Simulation summary

Q: What does RPBE//rev-vdW-DF2 give for CH2CHCO* + O* → CHCHCO* + OH* on Ru(0001)?
A: The activation barrier from the separately adsorbed reactants is 1.46 eV.

Q: What does r2SCAN+rVV10//rev-vdW-DF2 give for the reaction Rh(cod)(Cp)* + O* → Rh(cyclo[CH2CH2CHCHCH2CHCHCH])(Cp)* + OH* on Rh(211) (cod: 1,5-cyclooctadiene) (remark: the same calculation in rev-vdW-DF2 missed its lab check; the slab's lower magnetic state isn't used)?
A: The activation barrier from the separately adsorbed reactants is 1.27 eV.

Q: What does optB88-vdW//rev-vdW-DF2 give for the reaction Al(N(CH3)2)2* + TaF5* → Al(N(CH3)2)2F* + TaF4* on Al-terminated Al3Ta(110) (remark: the same calculation in rev-vdW-DF2 missed its lab check)?
A: The activation barrier from the separately adsorbed reactants is 0.06 eV.

Task: estimate the RPBE//rev-vdW-DF2 result for the step in which adsorbed ScHI2 and adsorbed H react to give adsorbed ScI2 and adsorbed H2 on Al/Sc-terminated Al3Sc(111) (remark: the saddle is only one stage's, and another may be higher; DFT didn't follow the whole path).
Answer: activation barrier from the separately adsorbed reactants 0.75 eV

Task: estimate the r2SCAN+rVV10//rev-vdW-DF2 result for the reaction H2* + F* → HF* + H* on Si/Ti-terminated C54-TiSi2(131) (axes a < b < c) (remark: the same calculation in rev-vdW-DF2 missed its lab check).
Answer: activation barrier from the separately adsorbed reactants 1.52 eV

Task: estimate the RPBE//rev-vdW-DF2 result for the elementary step cyclo[CCCCHCH(O)CH]* + O* -> cyclo[CCCCCH(O)CH]* + OH* on the Mo(110) surface.
Answer: activation barrier from the separately adsorbed reactants 1.78 eV

Q: What does RPBE//rev-vdW-DF2 give for CH3* + O* → CH2* + OH* on Ir(211)?
A: The activation barrier from the separately adsorbed reactants is 1.50 eV.

Task: estimate the optB88-vdW//rev-vdW-DF2 result for the reaction Ti(N(CH3)2)2Cl* + Al(CH3)3Cl* → Ti(N(CH3)2)2(CH3)Cl* + Al(CH3)2Cl* on Al-terminated Al3Ti(110) (remark: the same calculation in rev-vdW-DF2 missed its lab check).
Answer: activation barrier from the separately adsorbed reactants 1.13 eV